Calculated properties

At the rev-vdW-DF2 level, the lead cadmium oxide PbCdO2 (space group C2/m, #12) shows an average of the 4 shortest interatomic distances from the Pb site of 2.448 Å.
At the GGA-PBE level, the gold lead sulfide Au2PbS3 (space group Cc, #9) shows an average of the 4 shortest interatomic distances from the Pb site of 2.590 Å.